Task: estimate the rVV10 result for lanthanum bromide (Cmcm).
Answer: Γ-point frequency of the computational cell's topmost phonon branch 158.2 1/cm

Task: estimate the r²SCAN result for WNbGe$_2$Si$_2$ (Cm).
Answer: average volume per atom 14.8 Å³/atom